First-principles data

Calculations on a neutral Au-on-Ag antisite (Au_Ag) in AgAu (space group P-3m1) (supercell of 36 atoms, under gold-rich conditions) with PET-OMat-S (machine-learned potential) yield a formation energy E_f of -0.16 eV.

With PET-OMat-S (machine-learned potential), we obtain for a neutral Ru-on-Pd antisite (Ru_Pd) (5-fold site) in RuPd3La2Ge4 (space group P-4m2) (30 atoms per supercell, pure elements as reference) a formation energy E_f of 0.89 eV.

With r2SCAN+SOC, we obtain for the neutral Pd vacancy (V_Pd) (next to 7 Au, 1 In and 4 Pd) in InAu5Pd6 (space group Immm) (36 atoms per supercell, pure elements as reference) (remark: doubtful: it includes the strain energy of another functional's geometry) a formation energy E_f of 1.06 eV.

With r2SCAN, we obtain for a neutral Pt-on-Ir antisite in BaIrPtGa2 (space group P4/nmm) (30-atom cell, from the pure elements) a formation energy E_f of -0.83 eV.

Calculations on a neutral Zn-on-Sc antisite in Sc4CdZnO8 (space group F-43m) (28-atom cell, from the pure elements) with HSE06 (remark: doubtful: it includes the strain energy of another functional's geometry) yield a formation energy E_f of 8.26 eV.

Calculations on a neutral Si vacancy in GdFeSi (space group P4/nmm) (24-atom cell, from the pure elements) with r2SCAN (remark: doubtful) yield a formation energy E_f of 2.74 eV.

Calculations on neutral interstitial H (H_i) in KRb2As (space group P6_3/mmc) (32 atoms per supercell, pure elements as reference) with r2SCAN+SOC (remark: doubtful: it includes the strain energy of another functional's geometry) yield a formation energy E_f of 0.31 eV.

Calculations on neutral interstitial N (N_i) in Cu8Pt (space group I4/mmm) (27 atoms per supercell, pure elements as reference) with r2SCAN yield a formation energy E_f of 2.14 eV.

With MS-PBEl, we obtain for a neutral Nb-on-Ta antisite (Nb_Ta) (site 3 of 3) in Nb2Ta3TiC3 (space group P3m1) (36 atoms per supercell, pure elements as reference) (remark: doubtful: it includes the strain energy of another functional's geometry) a formation energy E_f of 0.05 eV.

Calculations on the neutral As vacancy (V_As) (next to 4 In) in Ga2In4P3As3 (space group P-4m2) (24 atoms per supercell, pure elements as reference) with r2SCAN yield a formation energy E_f of 2.80 eV.

Calculations on the neutral Ru vacancy (V_Ru) (next to 8 Hf) in Ru4ZrHf3 (space group Pmmm) (32 atoms per supercell, pure elements as reference) with r2SCAN+D3(BJ) yield a formation energy E_f of 2.69 eV.

Calculations on a neutral Au-on-Zn antisite (Au_Zn) in ZnAu2Ni (space group P4/mmm) (32 atoms per supercell, pure elements as reference) with PET-OMat-S (machine-learned potential) yield a formation energy E_f of 0.96 eV.

With r2SCAN+D3(BJ), we obtain for the neutral Mg vacancy (V_Mg) (11-fold site) in Au4Mg6Sr (space group P-6m2) (33 atoms per supercell, pure elements as reference) a formation energy E_f of 1.65 eV.

Calculations on a neutral Pt-on-P antisite (Pt_P) in PtSc6P2Se3 (space group P-1) (36 atoms per supercell, pure elements as reference) with r2SCAN+D3(BJ) yield a formation energy E_f of 1.57 eV.

With HSE06, we obtain for the neutral Zn vacancy (V_Zn) (site 2 of 2) in Zn4Cu7Ni (space group P-1) (24 atoms per supercell, pure elements as reference) (remark: doubtful: it includes the strain energy of another functional's geometry) a formation energy E_f of 1.12 eV.

With PET-MAD-S 1.6+D3(BJ) (machine-learned potential), we obtain for a neutral native Te interstitial (Te_i) in Ga8TeSe5S2 (space group Pm) (32 atoms per supercell, pure elements as reference) a formation energy E_f of 2.23 eV.